First-principles data

* amorphous AlOF, ligand transfer F* + NbCl5 → Cl* + NbFCl4, which hands Cl to a top Al atom (originally bonded to 4 F and 2 O), 1.39 nm² cell: r2SCAN+rVV10 (remark: one site of one small amorphous model; the starting site has a lower form) Cl-Al separation at the saddle point (bond formed in the reaction) 2.47 Å, Nb-F separation at the saddle point (bond formed in the reaction) 2.14 Å, interatomic Nb-Cl distance in the activated complex (bond cleaved by the reaction) 3.11 Å, interatomic F-Al distance in the activated complex (bond cleaved by the reaction) 1.77 Å, lower bound on ν‡, the imaginary frequency at the saddle point 58 cm^-1